DFT results

cubic diamond (C), magnesium–beryllium complex (Mg_C–Be_C), charge +1, spin 1/2, about Cs symmetry, nucleus: C with 4 C at 1.48 to 1.55 Å, 1.48 Å from the atom with the most spin, mean of 2 alike | DD-PBE0 on HSE06 geometries | isotropic ¹³C hyperfine coupling a -13.1 MHz | axial ¹³C hyperfine coupling b (A∥ = a + 2b) 1.52 MHz | net spin on the atom (in its Voronoi cell) 0.001 electrons
4H-SiC in P6_3mc, vanadium incorporated on the silicon sublattice next to sulfur incorporated on the carbon sublattice, 4H polytype, charge +2, spin 1/2, on the quasi-cubic site of C and the quasi-cubic site of Si, about Cs symmetry, nucleus: C with 3 Si at 1.86 to 1.87 Å and 1 V at 1.95 Å, 1.95 Å from the atom with the most spin, mean of 2 alike | r2SCAN on HSE06 geometries (remark: in a test radical the isotropic part was over 25% off the all-electron value) | isotropic ¹³C hyperfine coupling a -9.24 MHz | axial ¹³C hyperfine coupling b (A∥ = a + 2b) 3.24 MHz